{"formula": "U7N12", "sg": "R-3", "xc": "DFT-r2SCAN", "maximum atomic magnetic moment μ_max [μB]": 0.88, "net magnetization [T]": 0.26, "FM stabilisation energy against the most favourable competing order [meV per magnetic atom]": 1.7}
{"formula": "AgAsS", "sg": "Pnma, #62", "xc": "r2SCAN+rVV10", "calculated direct gap E_g^dir [eV]": 0.24}
{"formula": "RbBeSb", "sg": "I4/mmm, #139", "xc": "DFT-r2SCAN", "calculated energy band gap [eV]": 0.79}
{"formula": "GeSb2S7", "sg": "P21, #4", "xc": "r2SCAN+rVV10", "mean atomic volume [Å^3/atom]": 26.2}
{"formula": "LaCuSb2O5", "sg": "Pc", "xc": "r2SCAN+rVV10", "ρ_calc [g/cm³]": 6.36, "cohesive energy [eV/atom]": 5.01}
{"formula": "ScCrC2", "sg": "P63/mmc, #194", "case": "double counting: fixed, bands: pbesol, kelvin: 600", "xc": "PBEsol+DMFT at 600 K with a fixed double counting, paramagnetic", "PM-state E_gap (DMFT) [eV]": 0.0, "correlation-induced mass enhancement calculated with DMFT": 1.34, "DMFT electronic specific heat coefficient per formula unit [mJ/(mol K²)]": 5.6, "largest long-lived local moment along one axis in paramagnetic DMFT [μB]": 0.35, "largest DMFT instantaneous on-site magnetic moment (z component) [μB]": 1.96}
{"formula": "Ga8O5(BO4)(BO3)3", "sg": "Cm, #8", "xc": "r2SCAN+rVV10", "magnetization M [μB per atom]": 0.00}
{"formula": "Co2Sb2O5", "sg": "P21/c, #14", "xc": "r2SCAN+U+rVV10", "formation energy per atom [eV/atom]": -1.30}